| Formula | Symmetry | Functional | Result |
|---|---|---|---|
| Ba₃CoN₂O | P4/mmm | DFT (r2SCAN) | DOS within ~0.2 eV of E_F 0.144 states/eV per atom; spin polarisation in the vicinity of the Fermi level 59.53 %; highest spin moment of any atom 2.127 μB |
| HfTi₂Zn₃ | P3̄m1 | hybrid DFT (HSE06) | DOS within ~0.2 eV of E_F 0.247 states/eV per atom |